With r2SCAN, we obtain for cubic BaFr6F8 (Fm-3m) a density-of-states mass of conduction electrons of 0.45 m0, an effective density of states at the conduction band edge at 300 K of 7.6e+18 cm⁻³, an energy difference between the first and second conduction bands of 1.42 eV, an effective hole mass of 2.2 m0, a valence-band density-of-states effective mass of 9.6 m0 and a valence band effective density of states Nv at 300 K of 7.4e+20 cm⁻³.
Calculations on monoclinic Be2SrTl2F8 (C2) with r2SCAN+rVV10 yield a density-of-states mass of conduction electrons of 3.6 m0, an effective density of states at the conduction band edge at 300 K of 1.7e+20 cm⁻³, an energy difference between the first and second conduction bands of 0.95 eV, an effective hole mass of 4.3 m0, a valence-band density-of-states effective mass of 11 m0 and a valence band effective density of states Nv at 300 K of 8.6e+20 cm⁻³.
With r2SCAN+rVV10, we obtain for CaYCuTe3 (P21/m) a density-of-states mass of conduction electrons of 0.79 m0, an effective density of states at the conduction band edge at 300 K of 1.8e+19 cm⁻³, an energy difference between the first and second conduction bands of 0.37 eV, an effective hole mass of 0.60 m0, a valence-band density-of-states effective mass of 1.3 m0 and a valence band effective density of states Nv at 300 K of 3.6e+19 cm⁻³.
Calculations on monoclinic C16H14N4S2 (Pc) with r2SCAN+rVV10 yield a density-of-states mass of conduction electrons of 2.3 m0, an effective density of states at the conduction band edge at 300 K of 8.6e+19 cm⁻³, an energy difference between the first and second conduction bands of 0.00 eV, an effective hole mass of 6.0 m0, a valence-band density-of-states effective mass of 8.2 m0 and a valence band effective density of states Nv at 300 K of 5.9e+20 cm⁻³.